Calculated properties

- polar orthorhombic HfO₂ with Ti substituting for 6.25% of the cations, (111) film, 0% biaxial strain, Hf₃₀Ti₂O₆₄ SQS cell, homogeneous polarization switching with polar and spacer layers interchanged: r2SCAN+rVV10 mean travel of the anions relative to the cations 0.567 Å, effective charge of an anion over its travel -1.95 e